Within r²SCAN+rVV10, the band of the rock of CH3 bonded to N (the 4th highest in wavenumber of 5 such; 4 modes per cell) at the reacting site after the step O-H* + SiMe2(NMe2)2 → O-SiMe(NMe2)2* + CH4 on alpha-cristobalite SiO2 (101) surface carrying 4.9 × 10¹⁴ single silanols/cm² (lateral cell size 1.6 nm²) (remark: not checked against measurements; the product may have lower forms) is found to have an absolute IR intensity A per cell (E-field perpendicular to the surface) of 72 km/mol. The band of the wag of SiH2 bonded to two Ge (one mode per cell) at the reacting site after the step SiH2(g) → SiH2* (at neighbouring atoms of two dimers in one row (bare Ge and bare Ge)) on (2×1) reconstruction of clean Si(001) (lateral cell size 2.4 nm²) was studied in r²SCAN+rVV10 (remark: not checked against measurements; this method's intensities are noisy on Si and Ge, and weak ones by twofold or more; the product may have lower forms), where its absolute IR intensity A per cell (E-field perpendicular to the surface) equals 0.4 km/mol.